DFT results

formula, symmetry, theory, remark, A_FS (sum of spin-up and spin-down) [Å⁻²], average Fermi velocity [×10⁵ m/s], density of states at the Fermi level [states/(eV atom)]
Ca2Pt2Cd, Immm, TASK, not checked against measurements, 20.8, 8.26, 0.371